{"formula": "HgInCl", "sg": "No. 216", "xc": "vdW-DF2", "hole mass (harmonic mean over directions) [m_e]": 0.278}
{"formula": "SrCuGe", "sg": "No. 194", "xc": "optB88-vdW", "density of states within about 0.2 eV of the Fermi level [states/eV per atom]": 0.845}
{"formula": "Y₆Ge₃Se₂S", "sg": "No. 12", "case": "+1.5% biaxial strain in the (001) plane", "xc": "OFR2", "density of states within about 0.4 eV of the Fermi level [states/eV per atom]": 0.238, "energy relative to the unstrained cell [meV/atom]": 4.065, "mean in-plane stress, positive in tension [GPa]": 1.942}
{"formula": "PdSnF₆", "sg": "No. 148", "case": "+1.5% biaxial strain in the (0001) plane", "xc": "mBEEF", "computed band gap [eV]": 0.00}